When an In atom (neighbours O at 2.12, 2.19, 2.20, 2.21 and 2.26 Å; H at 2.06 Å; nearest metal In at 3.22 Å; 2.06 Å from the defect) at interstitial H (charge -1; as H on metal; nearest metals In at 2.1 Å, In at 2.1 Å, Zn at 2.7 Å, Ga at 2.7 Å and In at 2.7 Å) in amorphous InGaZnO4 is calculated with DFT (r2SCAN) (remark: not checked against measurements; a learned potential made the glass; usually not the lowest form at this charge; without the cell's charged background, about 0.2 eV higher per unit of positive charge; with the core hole its sign may differ), the ΔEB(In 1s, initial state) with respect to the pristine-film In average is 0.25 eV and the ΔEB(In 1s, initial state) with respect to the same site in the defect-free cell is -0.27 eV.